Crystal; Space group; System; Method; Remark; Result
PdTi₂N; R3̄m; -; DFT-LDA; -; "density of states within about 0.2 eV of the Fermi level 0.595 states/eV per atom; mean Fermi velocity 3.101 10⁵ m/s"
PtTe; R3̄m; uniaxial strain ∥ [11̄00]: +2.4%; HSE06+D3(BJ); -; "density of states within about 0.2 eV of the Fermi level 0.370 states/eV per atom; mean Fermi velocity 10.02 10⁵ m/s; energy relative to the unstrained cell 2.719 meV/atom; uniaxial stress, positive in tension 1.777 GPa"
InAg₂Ca; Fm3̄m; -; r²SCAN+SOC; -; "density of states within about 0.2 eV of the Fermi level 0.411 states/eV per atom; mean Fermi velocity 8.181 10⁵ m/s"
GeSn6C; P3m1; +2.4% biaxial strain in the (0001) plane; DFT-LDA; -; density of states within about 0.2 eV of the Fermi level 0.297 states/eV per atom
TaTiWSi6; Fmm2; -; GGA-PBEsol; -; "density of states within about 0.2 eV of the Fermi level 0.268 states/eV per atom; shear modulus (Hill average) 150.1 GPa; Young's modulus (Hill average) 356.5 GPa; Poisson's ratio (Hill average) 0.187; longitudinal speed of sound in a polycrystal 7.104 km/s; transverse speed of sound in a polycrystal 4.406 km/s"
AlAuInCa; Cmc2₁; -; GGA-PBEsol; -; "density of states within about 0.2 eV of the Fermi level 0.340 states/eV per atom; shear modulus (Hill average) 42.75 GPa; Young's modulus (Hill average) 107.1 GPa; Poisson's ratio (Hill average) 0.253; longitudinal speed of sound in a polycrystal 4.173 km/s; transverse speed of sound in a polycrystal 2.401 km/s"
MgNaRb₂F₆; Fm3̄m; -; LAK; doubtful: the average over energy may be far from the value at the Fermi level itself, and can even change the other way; density of states within about 0.2 eV of the Fermi level 1.553 states/eV per atom
ZnAgPdSc; F4̄3m; -; WC; -; "density of states within about 0.2 eV of the Fermi level 0.525 states/eV per atom; mean Fermi velocity 6.182 10⁵ m/s"